Calculated properties

Ag3 Cs1 Se2 (100) surface (space group No. 12), 7.6 Å film by HSE → mean distance to the nearest neighbour 2.791 Å, distance between the film's outermost nuclei 5.543 Å, shortest distance between two atoms 2.582 Å
SrYZn2Ga2 (space group P-3m1), (11-20) surface, 8.9 Å film by r²SCAN → mean distance to the nearest neighbour 2.719 Å, distance between the film's outermost nuclei 7.232 Å, shortest distance between two atoms 2.499 Å
Cu1 Ni1 Rh1 Ta1 (100) surface (space group No. 119), 5.7 Å film by r²SCAN → mean distance to the nearest neighbour 2.559 Å, distance between the film's outermost nuclei 3.869 Å, shortest distance between two atoms 2.508 Å
C1 Fe2 Si2 Zr2 (100) surface (space group No. 12), 4.0 Å film by GGA-PBEsol → mean distance to the nearest neighbour 2.060 Å, distance between the film's outermost nuclei 3.025 Å, shortest distance between two atoms 1.695 Å
ZnTe (zinc telluride) (space group No. 136), (100) facet, 14.8 Å film by HSE → mean distance to the nearest neighbour 2.615 Å, distance between the film's outermost nuclei 12.55 Å, shortest distance between two atoms 2.548 Å
Ta2RuPt (space group C2/m), (001) surface, 9.7 Å film by r²SCAN → mean distance to the nearest neighbour 2.679 Å, distance between the film's outermost nuclei 7.369 Å, shortest distance between two atoms 2.650 Å
RbNaTlBi, (11-20) film, about 11 Å thick (on the ordered crystal's own axes), with In for the outermost Na by GGA-PBEsol → mean distance to the nearest neighbour 3.230 Å, height between the outermost atoms 8.627 Å, distance from a replaced site to the nearest atom of the rest of the film 2.896 Å
MgNb2S4 (space group Pnnm), (100) surface, 11.5 Å film by r²SCAN → mean distance to the nearest neighbour 2.461 Å, distance between the film's outermost nuclei 10.75 Å, shortest distance between two atoms 2.415 Å
NbNiAs (space group Pnma), (100) surface, 6.2 Å film by r²SCAN → mean distance to the nearest neighbour 2.406 Å, distance between the film's outermost nuclei 5.828 Å, shortest distance between two atoms 2.253 Å
Ba1 Sb1 Tl1 (11$\bar{2}$0) surface (space group No. 186), 9.7 Å film by HSE → mean distance to the nearest neighbour 3.140 Å, distance between the film's outermost nuclei 7.369 Å, shortest distance between two atoms 2.981 Å
Al3 Fe2 Ir1 (101) surface (space group No. 123), 11.0 Å film by GGA-PBEsol → mean distance to the nearest neighbour 2.453 Å, distance between the film's outermost nuclei 10.06 Å, shortest distance between two atoms 2.391 Å
La2 P1 Sr1 (11$\bar{2}$0) surface (space group No. 160), 4.1 Å film by r²SCAN → mean distance to the nearest neighbour 3.126 Å, distance between the film's outermost nuclei 2.263 Å, shortest distance between two atoms 2.799 Å
In2 La3 Mg3 Pd1 (10$\bar{1}$0) surface (space group No. 189), 6.6 Å film by r²SCAN → mean distance to the nearest neighbour 2.956 Å, distance between the film's outermost nuclei 5.031 Å, shortest distance between two atoms 2.856 Å
Al1 Pd2 Sr1 (100) surface (space group No. 59), 8.6 Å film by r²SCAN → mean distance to the nearest neighbour 2.659 Å, distance between the film's outermost nuclei 6.577 Å, shortest distance between two atoms 2.474 Å
Ba1 Ga2 Mg1 Zn1 (100) surface (space group No. 119), 9.1 Å film by r²SCAN → mean distance to the nearest neighbour 2.774 Å, distance between the film's outermost nuclei 7.021 Å, shortest distance between two atoms 2.538 Å
Ge4 Sc1 Ti1, slab model of the (010) surface, about 9 Å thick (on the ordered crystal's own axes), with Y for the outermost Sc by GGA-PBEsol → mean distance to the nearest neighbour 2.629 Å, height between the outermost atoms 7.881 Å, distance from a replaced site to the nearest atom of the rest of the film 2.826 Å
Ge1 Ir1 Ti1 (001) surface (space group No. 62), 14.7 Å film by r²SCAN → mean distance to the nearest neighbour 2.522 Å, distance between the film's outermost nuclei 13.53 Å, shortest distance between two atoms 2.408 Å
Sc6PAs5 (space group C2/m), (010) surface, 11.4 Å film by r²SCAN → mean distance to the nearest neighbour 2.657 Å, distance between the film's outermost nuclei 9.891 Å, shortest distance between two atoms 2.546 Å
Pb4 S5 Sn1 (010) surface (space group No. 12), 6.2 Å film by r²SCAN → mean distance to the nearest neighbour 2.722 Å, distance between the film's outermost nuclei 4.060 Å, shortest distance between two atoms 2.515 Å
ordered BaS$_{0.25}$Se$_{0.75}$ (11$\bar{2}$0) surface (space group No. 166), 9.2 Å film by HSE → mean distance to the nearest neighbour 3.106 Å, distance between the film's outermost nuclei 6.899 Å, shortest distance between two atoms 3.025 Å
Au5 Cu1 (10$\bar{1}$0) surface (space group No. 189), 12.7 Å film by r²SCAN → mean distance to the nearest neighbour 2.747 Å, distance between the film's outermost nuclei 11.31 Å, shortest distance between two atoms 2.686 Å
Co2 Mo1 Rh1 (11$\bar{2}$0) surface (space group No. 156), 8.0 Å film by r²SCAN → mean distance to the nearest neighbour 2.459 Å, distance between the film's outermost nuclei 6.747 Å, shortest distance between two atoms 2.347 Å
TiFe3Al2 (space group P4/mmm), (101) surface, 10.9 Å film by GGA-PBEsol (remark: doubtful) → mean distance to the nearest neighbour 2.412 Å, distance between the film's outermost nuclei 9.870 Å, shortest distance between two atoms 2.324 Å
CsKNa2Te2 (space group P-3m1), (10-10) surface, 13.9 Å film by HSE → mean distance to the nearest neighbour 3.227 Å, distance between the film's outermost nuclei 12.42 Å, shortest distance between two atoms 2.913 Å
TaMoSe4 (space group Pmma), sheet, 2 layers by r2SCAN+D3(BJ) → mean distance to the nearest neighbour 2.550 Å, height between the outermost atoms 9.784 Å, mean spacing of the layers 6.447 Å
Au3Ag3Ga (space group P63/m), (10-10) surface, 13.1 Å film by GGA-PBEsol → mean distance to the nearest neighbour 2.670 Å, distance between the film's outermost nuclei 11.97 Å, shortest distance between two atoms 2.454 Å
HfCu2 (space group I4/mmm), (110) surface, 11.5 Å film by r²SCAN → mean distance to the nearest neighbour 2.615 Å, distance between the film's outermost nuclei 9.327 Å, shortest distance between two atoms 2.572 Å
Pb6 S2 Se1 Te3 (010) surface (space group No. 12), 13.2 Å film by r²SCAN → mean distance to the nearest neighbour 2.875 Å, distance between the film's outermost nuclei 11.59 Å, shortest distance between two atoms 2.775 Å
Ag2 As1 Se3 (010) surface (space group No. 44), 12.0 Å film by r²SCAN → mean distance to the nearest neighbour 2.467 Å, distance between the film's outermost nuclei 9.985 Å, shortest distance between two atoms 2.336 Å
La3 N1 Se1 Te1 (010) surface (space group No. 11), 8.4 Å film by r²SCAN → mean distance to the nearest neighbour 2.627 Å, distance between the film's outermost nuclei 6.572 Å, shortest distance between two atoms 2.135 Å
I1 Mg1 O6 Tl1 (11$\bar{2}$0) surface (space group No. 149), 7.8 Å film by r²SCAN → mean distance to the nearest neighbour 1.893 Å, distance between the film's outermost nuclei 7.538 Å, shortest distance between two atoms 1.784 Å
Ag1 Cu1 La2, slab model of the (110) surface, about 8 Å thick, with Li for the outermost Ag by GGA-PBEsol → mean distance to the nearest neighbour 3.035 Å, height between the outermost atoms 5.798 Å, distance from a replaced site to the nearest atom of the rest of the film 3.329 Å